Cs2NaCeBr6 (space group Fm-3m) | HSE06 hybrid DFT | calculated E_g^dir: 4.80 eV
Rb2YBiS4 (space group P2/m) | HSE06 hybrid DFT | calculated E_g^dir: 2.98 eV | calculated SOC-corrected band gap: 2.21 eV | calculated smallest same-k valence-to-conduction gap with SOC: 2.38 eV
RbLiZrF6 (space group P-31c) | HSE06 hybrid DFT | calculated E_g^dir: 9.39 eV | calculated SOC-corrected band gap: 9.35 eV
AgPd2AuF8 (space group P-1) | HSE06 hybrid DFT | calculated E_g^dir: 1.17 eV